First-principles data

- vacancy-compensated Sr-doped Pca2₁ Hf0.5Zr0.5O2, Sr on 6.25% of cation sites and vacancies on 3.12% of O sites, polar-phase (001) in-plane lattice, ε∥ = -2%, this phase in its lowest-energy epitaxial orientation, single quasirandom Hf15Zr15Sr2O62 supercell: r²SCAN+rVV10 mean qB(Sr) 1.60 e, mean qB(Hf) 2.72 e, mean qB(Zr) 2.67 e, mean qB(O) -1.36 e